Task: estimate the r²SCAN result for ZrU3C4 (space group #13).
Answer: U 6d electron count per atom (filled states) 2.7, U 5f electron count per atom (filled states) 2.6, normalized first moment of the occupied U 5f projected density of states about EF -1.25 eV, Zr 4d electron count per atom (filled states) 2.6, C 2p electron count per atom (filled states) 3.0 and normalized first moment of the occupied C 2p projected density of states about EF -2.44 eV

Q: What does r²SCAN give for Gd3ONSe2 (space group C2/m)?
A: The N 2p electron count per atom (filled states) is 4.0, the band center ε_2p − E_VBM of occupied N states is -1.07 eV, the Se 4p electron count per atom (filled states) is 4.7 and the band center ε_4p − E_VBM of occupied Se states is -1.72 eV.

Task: estimate the r²SCAN result for Pd9Mn2Ta (space group #123).
Answer: Ta 5d electron count per atom (filled states) 3.6, normalized first moment of the occupied Ta 5d projected density of states about EF -3.49 eV, Mn 3d electron count per atom (filled states) 5.4, normalized first moment of the occupied Mn 3d projected density of states about EF -2.97 eV, Pd 4d electron count per atom (filled states) 9.3 and normalized first moment of the occupied Pd 4d projected density of states about EF -2.91 eV

Task: estimate the r²SCAN result for Pd4YLa2Ge3 (space group #115).
Answer: Pd 4d electron count per atom (filled states) 9.2, normalized first moment of the occupied Pd 4d projected density of states about EF -3.52 eV, Ge 4s electron count per atom (filled states) 1.4, normalized first moment of the occupied Ge 4s projected density of states about EF -8.82 eV, Ge 4p electron count per atom (filled states) 2.9 and normalized first moment of the occupied Ge 4p projected density of states about EF -2.83 eV

Q: What does r²SCAN give for LuFe5P3 (space group Pnma)?
A: The Lu 5d electron count per atom (filled states) is 2.6, the Lu 4f electron count per atom (filled states) is 14, the normalized first moment of the occupied Lu 4f projected density of states about EF is -5.00 eV, the Fe 3d electron count per atom (filled states) is 6.8, the normalized first moment of the occupied Fe 3d projected density of states about EF is -3.04 eV and the P 3p electron count per atom (filled states) is 3.9.

Q: What does r²SCAN give for RbSrPO4 (rubidium strontium phosphate) (space group #62)?
A: The Rb 4p electron count per atom (filled states) is 6.0, the band center ε_4p − E_VBM of occupied Rb states is -8.56 eV, the P 3p electron count per atom (filled states) is 1.1, the band center ε_3p − E_VBM of occupied P states is -4.48 eV, the O 2p electron count per atom (filled states) is 5.1 and the band center ε_2p − E_VBM of occupied O states is -2.17 eV.

Q: What does r²SCAN give for VMgAgO4 (space group #62)?
A: The Ag 4d electron count per atom (filled states) is 9.9, the band center ε_4d − E_VBM of occupied Ag states is -1.63 eV, the V 3d electron count per atom (filled states) is 3.0, the band center ε_3d − E_VBM of occupied V states is -4.19 eV, the O 2p electron count per atom (filled states) is 5.0 and the band center ε_2p − E_VBM of occupied O states is -3.31 eV.

Q: What does r²SCAN+rVV10 give for C21H14FIO2S (space group #2)?
A: The S 3p electron count per atom (filled states) is 2.7, the band center ε_3p − E_VBM of occupied S states is -5.45 eV, the I 5p electron count per atom (filled states) is 5.0, the band center ε_5p − E_VBM of occupied I states is -2.08 eV, the F 2p electron count per atom (filled states) is 5.3 and the band center ε_2p − E_VBM of occupied F states is -6.44 eV.

Task: estimate the r²SCAN+U result for MnBiNaF6 (space group #163).
Answer: F 2p electron count per atom (filled states) 5.7 and band center ε_2p − E_VBM of occupied F states -4.15 eV

Q: What does r²SCAN give for Ga3IrBa (space group #2)?
A: The Ga 4p electron count per atom (filled states) is 2.3 and the normalized first moment of the occupied Ga 4p projected density of states about EF is -3.21 eV.

Q: What does r²SCAN give for NbTiP (space group #62)?
A: The Ti 3d electron count per atom (filled states) is 2.9, the normalized first moment of the occupied Ti 3d projected density of states about EF is -2.06 eV, the Nb 4d electron count per atom (filled states) is 4.5, the normalized first moment of the occupied Nb 4d projected density of states about EF is -2.78 eV, the P 3p electron count per atom (filled states) is 3.7 and the normalized first moment of the occupied P 3p projected density of states about EF is -4.76 eV.

Task: estimate the r²SCAN result for Al10Cu2La (space group #69).
Answer: Al 3p electron count per atom (filled states) 2.1 and normalized first moment of the occupied Al 3p projected density of states about EF -4.18 eV